According to PBEsol, C on the N site (C_{N}) in InGa3N2As2 (#35) (1/8 substitution) has a N(E) within ~0.4 eV of EF of 0.179 states/eV per atom. According to PBEsol, HfZr5C5 (#2) has a N(E) within ~0.4 eV of EF of 0.326 states/eV per atom. At the LDA level, Cl on the S site (Cl_{S}) (4-fold site) in Zr5S8 (#166) (1/32 substitution) (remark: doubtful: the cells may differ in a second way, such as a distortion that only some of them made, so their differences needn't come from the stated change) shows a N(E) within ~0.4 eV of EF of 0.381 states/eV per atom. According to r2SCAN, a substitutional Ta atom (Ta_{Fe}) in epsilon-Fe (1/36 substitution) has a N(E) within ~0.4 eV of EF of 0.979 states/eV per atom, a spin polarisation near the Fermi level of -68.42 %, a total spin magnetic moment of the cell of 94.76 μ_B and a largest atomic spin magnetic moment of 2.904 μ_B. At the AM05+U level, Ga substituting for Pt in PtCoO2 (R-3m) (1 in 7) (remark: doubtful) shows a N(E) within ~0.4 eV of EF of 0.196 states/eV per atom. At the r2SCAN level, a neutral Y-on-Pd antisite defect (Y_{Pd}) (site 3 of 4) in YNb2Pd9 (#139) (24-atom host supercell) shows a N(E) within ~0.4 eV of EF of 0.473 states/eV per atom. According to OFR2, TiNbCSn (#164) has a N(E) within ~0.4 eV of EF of 0.513 states/eV per atom. At the HSE06 level, a neutral Ru-on-Si antisite in Ru2Si (C2/m) (36-atom cell) shows a N(E) within ~0.4 eV of EF of 0.504 states/eV per atom.